Q: What does LDA give for a (100)-oriented BaMgBiH surface in P4/nmm (t_film = 4.7 Å) (remark: doubtful: it includes the strain energy of another functional's geometry)?
A: The surface energy γ is 0.62 J/m².

Task: estimate the SevenNet-0+D3(BJ) (machine-learned potential) result for substitutional gold on the silicon site (Au_Si) in silicon dioxide in I-42d (substitution level 1/16).
Answer: ΔE_sub 10.90 eV

Task: estimate the revTPSS result for the (110) surface of NaSrAs in F-43m (12.6 Å film) (remark: doubtful: it includes the strain energy of another functional's geometry).
Answer: surface energy γ 0.54 J/m²

Q: What does HSE06 give for CdGaSbSe in R3m?
A: The atomic volume is 29.0 Å³ per atom.

Task: estimate the SevenNet-l3i5 (machine-learned potential) result for a (110)-oriented Hf4CoAg surface in P4/mmm (t_film = 4.5 Å).
Answer: surface energy γ 1.35 J/m²

Q: What does HSE06 give for TiMo3Ga2C2 in P3m1?
A: The computed energy gap is 0.00 eV.

Task: estimate the r²SCAN result for Sc2Rh6B in Fm-3m.
Answer: atomic volume 14.0 Å³ per atom

Q: What does r²SCAN+SOC give for La4YGa5 in P4/mmm?
A: The atomic volume is 25.9 Å³ per atom.